Calculated properties

According to r2SCAN+rVV10 shifted to the HSE06 gap, the thallium copper iron telluride Tl2Cu3FeTe4 (C222) has an a-axis refractive index at 589 nm of 3.05, a b-axis refractive index at 589 nm of 3.53 and a n_c(589 nm) of 2.75. According to r2SCAN+rVV10 shifted to the HSE06 gap, Cs2LiInAs2 (Ibam) has an a-axis refractive index at 589 nm of 3.24, a b-axis refractive index at 589 nm of 2.99 and a n_c(589 nm) of 3.43. According to r2SCAN shifted to the HSE06 gap, BaSnTeO6 (P312) has a refractive index perpendicular to the c axis at 589 nm of 1.82 and a n_c(589 nm) of 1.79. At the r2SCAN+rVV10 shifted to the HSE06 gap level, the calcium indium tin bromide CaIn2SnBr6 (R3) shows a refractive index perpendicular to the c axis at 589 nm of 2.24 and a n_c(589 nm) of 2.19. At the r2SCAN shifted to the HSE06 gap level, the yttrium tantalum oxide YTa3O9 (P1) shows an index of refraction at 589 nm along a principal axis tilted 32° from b of 2.11, an index of refraction at 22° to the a-axis for a wavelength of 589 nm of 2.12 and a n(589 nm) at 38° from c of 2.13. At the r2SCAN shifted to the HSE06 gap level, the sodium yttrium protactinium sulfide Na3Y3PaS8 (R-3m) shows a refractive index perpendicular to the c axis at 589 nm of 2.22 and a n_c(589 nm) of 2.10. According to r2SCAN+rVV10 shifted to the HSE06 gap, the rubidium protactinium uranium arsenide Rb3Pa2UAs6 (C2/m) has a refractive index along c* at a wavelength of 589 nm of 3.00, an a-axis refractive index at 589 nm of 3.98 and a b-axis refractive index at 589 nm of 4.03. According to r2SCAN+rVV10 shifted to the HSE06 gap, the barium calcium plutonium chloride BaCa2PuCl8 (P2/m) has a b-axis refractive index at 589 nm of 1.79, an index of refraction at 35° to the a-axis for a wavelength of 589 nm of 1.79 and a n(589 nm) at 34° from c of 1.85.